| Formula | Symmetry | Case | Method | Result |
|---|---|---|---|---|
| Ni9O10 | C2/m | - | r2SCAN+U | density 6.39 g/cm³ |
| CdCsAs | P63/mmc | start: HSE06 | G0W0@HSE06 | least direct gap by G0W0 from HSE06 0.68 eV; excess of the least direct gap over the band gap by G0W0 from HSE06 0.00 eV |
| Sc2Ca3Ge3O12 | Ia-3d | - | r²SCAN | net moment 0.00 μB per atom |
| AlNiCdO4 | C2/c | - | a study of an altermagnet's splitting in HSE06 (with r2SCAN+U's k-mesh correction) | mean altermagnetic splitting in HSE06 0.055 eV |
| GaAgLa | Imm2 | - | r²SCAN | computed band gap 0.00 eV |
| TaGaCl6 | R3 | - | r2SCAN+rVV10 | volume 27.2 Å³ per atom |
| PtBe2Rb2Se4 | C2/m | - | HSE | computed least direct gap 2.75 eV |
| K2CuMnBr6 | P21/c | - | r2SCAN+U+rVV10 | volume 27.6 Å³ per atom |
| CoRb2O3 | Cmcm | - | r²SCAN | computed band gap 1.31 eV |
| Re2MoV | Fm-3m | spin polarization neglected | r²SCAN | energy of formation -0.18 eV per atom |
| TiMnO4 | Pmn21 | - | r2SCAN+U | volume 9.9 Å³ per atom |
| RuAgF8 | Fd-3m | - | GGA-PBE | largest atomic moment 1.06 μB; magnetisation 0.08 T; size of the spin polarisation at Fermi level 100 %; lead of parallel spins over the best other order -2 meV per magnetic atom |
| PaLiO3 | P63/mmc | - | r²SCAN | net moment 0.00 μB per atom |
| TcFeLaSrO6 | P21 | - | r²SCAN | energy of formation -2.60 eV per atom |
| MnNiF4 | I41md | - | r²SCAN | energy above competing phases 5 meV/atom |
| P3N3Br6Cl2 | Cm | - | r2SCAN+D4 | density 2.92 g/cm³; energy above competing phases 82 meV/atom |